Crystal  Space group  Case  Functional  Remark  Result  measured
Ba2ScTaO6  Amm2  Cl substituting for O (next to 2 Ta), 1 in 18  SCAN  doubtful: it includes the strain energy of another functional's geometry  substitution energy E_sub 3.56 eV  -
CdI2-type HfSe2  -  2D sheet, 2-layer-thick film  PET-OMat-S+D3(BJ) (machine-learned potential)  -  cleavage energy 0.44 J m-2  -
Cu1 P1 Sr1  P63/mmc  -  r2SCAN meta-GGA  -  N(E) within ~0.4 eV of EF 0.096 states/eV per atom  -
Bi2 Cu1  I4/mcm  -  DFT-LDA  doubtful: it includes the strain energy of another functional's geometry  formation energy 0.19 eV atom⁻¹  -
Co1 Ir1 Ni2 Si8  R-3m  -  DFT (PBEsol)  -  C33 306.4 GPa; C44 58.55 GPa; highest phonon frequency at q = 0 for the cell used in the calculation 400.7 1/cm; isotropic Poisson ratio (VRH) 0.335; longitudinal sound velocity vl (polycrystalline) 6.525 km s⁻¹; vt (polycrystal) 3.250 km s⁻¹  -
Mo2 O5 S3 V1 W1  Cm  -  rVV10  doubtful: it includes the strain energy of another functional's geometry  formation energy -1.61 eV atom⁻¹  -
Ge1 O4 Si1  C2  -  DFT (PBEsol)  -  formation energy -2.25 eV atom⁻¹  -
Hf1 S4 Sn1  I-4  Ga-on-Sn substitution (Ga_Sn), substitution level 1/5  DFT (PBE)  doubtful  mean dopant-site bond length (CN = 4) 2.317 angstrom  -
2H-SiC (10-10)  -  d_slab = 8.0 Å, hydrogen termination  HSE06 hybrid DFT  -  CBM depth below vacuum 1.65 eV  -
Sn3SSe5  R3  sheet, 2 layers  HSE06@PBE  doubtful  valence band maximum below the vacuum level 6.45 eV  -
α-SnO  P4/nmm  -  DFT (PBEsol)  -  N(E) within ~0.2 eV of EF 0.043 states/eV per atom  -
B20 CoSi  P213  (001) surface, 6.6 Å film  optB86b-vdW  doubtful: it includes the strain energy of another functional's geometry  surface energy per unit area 2.25 J m-2  -
S1 Se1 Ti1  P63mc  -  PBE+D3(BJ)  -  a 3.416 angstrom; lattice constant c 11.68 angstrom; mass per unit volume 4.468 g/cc; mean NN distance 2.450 angstrom; mean interlayer spacing ⟨d⟩ 5.842 angstrom  -
BiCuSeO  P4/nmm  (100) surface, 4.0 Å film  DFT (PBEsol)  -  valence band maximum below the vacuum level 3.79 eV  -
Mo1 Re1 S3 Se1  P3m1  Sb-on-Se substitution (Sb_Se), (0001)-oriented, in-plane biaxial strain of -3%, 1 of 4 sites doped  PBE+D3(BJ)  -  N(E) within ~0.4 eV of EF 0.228 states/eV per atom  -
Mo2 W3 (001)  C2/m  thickness t = 5.0 Å  DFT (PBEsol)  -  mean NN distance 2.582 angstrom; slab thickness between the outermost nuclei 3.629 angstrom; minimum distance between any two atoms 2.572 angstrom  -
D0a MoNi3 (100)  -  thickness t = 4.2 Å  r2SCAN meta-GGA  -  N(E) within ~0.2 eV of EF 0.777 states/eV per atom  -
Mo1 S8 Sn3  R-3m  Br-on-S substitution (Br_S) (next to 3 Sn), x_Br = 6.25%  DFT (PBE)  -  a 7.595 angstrom; lattice constant c 17.81 angstrom; mean dopant-site bond length (CN = 3) 2.965 angstrom; lattice volume change on a per-atom basis 2.815 %  -
15R-ZnS  R3m  (11-20) surface, 7.6 Å film  r2SCAN meta-GGA  -  valence band maximum below the vacuum level 6.41 eV  ZnS (phase not stated): ionisation energy = 7.6 eV
TiSnS2Se2  P3m1  Ta substituting for Ti, 1 in 4  r2SCAN+D3(BJ)  -  substitution energy E_sub 1.03 eV  -
Al6Te2SSe3  -  Sb substituting for Se (site 2 of 2) in a sheet, 1 in 9  DFT (PBE)  -  total spin magnetic moment of the cell 1 μ_B; largest atomic spin magnetic moment 0.208 μ_B  -
Cu3 In1 O2  R-3m  -  DFT (PBEsol)  -  a 5.704 angstrom; lattice constant c 9.813 angstrom; mass per unit volume 6.080 g/cc; mean NN distance 1.947 angstrom; minimum distance between any two atoms 1.851 angstrom  -
Cr1 Te2 Zn1  R-3m  -  DFT (PBEsol)  not the ground state  average volume per atom 22.2 Å^3/atom  -
Mo1 Te2  -  Sb-on-Te substitution (Sb_Te) in a sheet, x_Sb = 7.14%  HSE06 hybrid DFT  -  computed gap between the highest occupied and lowest unoccupied levels 0.000 eV  -
Sn2Ge6Se7S  Cm  -  rev-vdW-DF2  -  mass per unit volume 5.432 g/cc; mean NN distance 2.582 angstrom; a 8.806 angstrom; lattice constant b 7.872 angstrom; lattice constant c 11.93 angstrom; interaxial angle β in the conventional cell 111.5 degrees  -
Bi1 Ge1 In1 Se4  -  2D sheet  DFT (PBE)  -  formation energy -0.37 eV atom⁻¹  -
Al2 Pd1 (111)  Fm-3m  thickness t = 6.9 Å  AM05  -  computed energy gap 0.00 eV  -
rutile GeO2  P42/mnm  neutral vacant O site (Va_O), supercell of 24 atoms, under oxygen-rich conditions  DFT-LDA  doubtful: it includes the strain energy of another functional's geometry  E_f 5.10 eV  -
In1 N2 Sc1 (010)  Pna21  thickness t = 10.6 Å  DFT (PBEsol)  -  mean NN distance 2.063 angstrom; slab thickness between the outermost nuclei 8.831 angstrom; minimum distance between any two atoms 1.991 angstrom  -
S1 Se2 Sn4 Te1  Pm  2D sheet, 1 layer thick  rev-vdW-DF2  -  CBM depth below vacuum 3.67 eV  -
Bi1 Na3 Se4  I-43m  neutral vacant Bi site (Va_Bi), supercell of 32 atoms  r2SCAN meta-GGA  -  average outward displacement of the defect's nearest neighbors -0.822 angstrom; largest host-atom relaxation distance 2.347 angstrom  -
O9 Pb3 Ti2 Zr1  Pm  Fe-on-Ti substitution (Fe_Ti) (6-fold site), substitution level 1/4  AM05  -  total spin magnetic moment of the cell 4 μ_B; largest atomic spin magnetic moment 3.028 μ_B  -